HLE17 gives CsSmCdSe$_3$ (Cmcm) (on the r2SCAN+rVV10 structure) (remark: 4f levels left out) a calculated band-gap energy of 2.82 eV. Experiment gives CsSmCdSe3 (Cmcm) a band gap of 2.45 eV (single crystal, (001) face).